Simulation summary

Within rev-vdW-DF2, Al(Me-amd)(C2H5) adsorbed on Al/Co-terminated CoAl(110) (Me-amd: N,N'-dimethylacetamidinate) is found to have a d_max(C-N) within the adsorbate of 1.47 angstrom.
A vacancy of N in wurtzite AlN (space group P63mc) (charge +3, atom: Al with 4 N at 1.83 to 2.20 Å and 3 Al at 2.64 Å, 2.6 Å from the defect) was studied in HSE06 ΔSCF on r2SCAN geometries (remark: such values missed their lab check, which had only other elements), where its Al 2p core-level shift (CLS) referenced to the ideal bulk crystal equals 1.78 eV.
SiH2Cl2 adsorbed on the Ru(0001)(2×2)-O surface with O in hcp hollows at 1/4 ML (associative (non-dissociative) adsorption at 0.99 nm⁻²) was studied in r2SCAN+rVV10 (remark: at best metastable, as a reacted form is lower in r2SCAN+rVV10), where its adsorbate net charge from Bader analysis equals 0.04 e and its Φ(with adsorbate) − Φ(without adsorbate) equals -0.36 eV.
Within DD-PBE0 on HSE06 geometries, an In monovacancy next to a Sn-on-In substitution (VIn–SnIn) in InGaZnO4 (IGZO) (space group P2/m) (Ga and Zn ordered in rows, charge -1, spin 1/2, on the In site with 6 O at a mean 2.19 Å and the In site with 6 O at a mean 2.19 Å, about C1 symmetry, nucleus: Sn with 6 O at 1.98 to 2.19 Å, part of the defect, 5.31 Å from the atom with the most spin) is found to have a spin density integrated over the atom's Voronoi cell of 0.000 electrons.
Within r2SCAN+rVV10, BCl3 adsorbed on hydroxylated monoclinic HfO2(-111), with 2.3 terminal OH, 2.3 bridging OH and 2.3 H2O per nm² (coverage 0.76 per nm², intact) (remark: not checked against measurements; partly dissociated, with a bond stretched by over 18%; a bond of the surface opens) is found to have an adsorption energy, negative when adsorption is favourable of -2.09 eV.
Within harmonic transition-state theory on rev-vdW-DF2, the dissociation of adsorbed CH3C(N)NC(CH2)CHO into adsorbed CH3C(N)NC(CH2)CO and H on Cu(111) (remark: this method missed its lab check on barriers) is found to have a log10 of the rate constant of the forward reaction in s⁻¹ at 200 °C of 4.0, a log10 of the rate constant of the forward reaction in s⁻¹ at 300 °C of 5.7, a log10 of the rate constant of the forward reaction in s⁻¹ at 400 °C of 6.8 and a lg(k_rev/s⁻¹) at 300 °C, site-normalised, unit coverages of 8.8.
A Co-on-C substitution (CoC) in 4H-silicon carbide (4H polytype, C k site, charge state -1, off-site Co resembling an interstitial-vacancy pair, free-carrier scattering neglected, defect concentration 1×10²⁰ cm⁻³, directionally averaged) was studied in PBEsol (partly with r2SCAN force constants) + T-matrix and Boltzmann transport (remark: the same calculation in r2SCAN missed its lab check on dopants that give free carriers; from a small supercell, whose images affect the defect strongly), where its lattice thermal conductivity κ_L at room temperature in the mass-only approximation for defect scattering equals 220 W/mK.
Within PBEsol ΔSCF on r2SCAN+rVV10 geometries, a C atom (bonded to 2 H and C, and to Si of the surface; one of 2 alike) of intact adsorbed C2H4 on CoSi2(111) (bare, Si-Co-Si termination) (adsorbate coverage of 0.91 per nm²) (remark: not checked against measurements) is found to have an E_B(C 1s) + Φ(adsorbate-free surface) − E_B(C 1s, C bonded to 2 H and C in C2H4 gas) of -2.08 eV.